CsRbAu<sub>2</sub>O<sub>2</sub> (cesium rubidium gold oxide) in Immm, orthorhombic was studied in DFT (r2SCAN) (remark: doubtful), where its hole conductivity effective mass (directional harmonic mean) equals 5.326 m0.